First-principles data

LaCdSi (lanthanum cadmium silicide) in Cmcm was studied in HSE, where its volume equals 25.0 Å³ per atom.